Calculated properties

With DFT (r2SCAN), we obtain for ZrPtSi in Pnma an enthalpy of formation of -1.2 eV atom⁻¹.
Calculations on ReO3-type AlF3 (-0.75% biaxial strain in the (111) plane) with DFT (PBEsol) yield a lattice parameter along the a axis of 3.598 Å, a crystallographic density Dx of 2.993 g/cm³, an average nearest-neighbor distance ⟨dNN⟩ of 1.799 Å, a smallest first-neighbour distance of aluminum of 1.799 Å, a maximum first-shell Al–neighbour separation r_max of 1.799 Å and a strain perpendicular to the (111) plane of 0.705 %. Experiment gives unstrained AlF3 (R-3c) a density of 3.2 g/cm³.
With DFT (PBEsol), we obtain for GeSi2N4 in Imma a cell volume per atom of 9 Å³/atom.
With PET-MAD-S 1.6 (machine-learned potential), we obtain for LaBi in Fm-3m (on the lattice of LaSb) (remark: without LO-TO splitting) an ω_max(Γ) of 103 1/cm.
With PBE+U, we obtain for CaV2B2O7 in R-3c a lattice parameter along the a axis of 5.011 Å and a unit-cell edge length c of 49.64 Å.
Calculations on MnFeNi6 in Fm-3m with MACE-MPA-0 (machine-learned potential) (remark: without LO-TO splitting) yield an ω_max(Γ) of 292 1/cm.
With DFT (r2SCAN), we obtain for HfSi5N8 in I-4 (on the lattice of HfGe5N8) a conduction-band effective mass of 0.32 m0.
With DFT (r2SCAN), we obtain for BaSn5 in P6/mmm (remark: without LO-TO splitting) an ω_max(Γ) of 127 1/cm.
Calculations on ordered MoS1.25Se0.75 in P3m1 with HSE06@PBE yield a calculated E_gap of 1.1 eV.
Calculations on GaAl3As4 in P-4m2 with HSE06@PBE yield a calculated E_gap of 2.0 eV. As measured, Ga0.25Al0.75As (alloy, F-43m) has a band gap of 2.0 eV (300 K, indirect, Schottky barrier photoresponse).
With PET-MAD-S 1.6 (machine-learned potential), we obtain for InVO2S2 in Cmmm a cell volume per atom of 15 Å³/atom.
With LDA+U, we obtain for Cd3Hg3Zn2Se8 in Cmm2 (+2.4% biaxial strain in the (001) plane, other dimensions held) a calculated E_gap of 0.0 eV.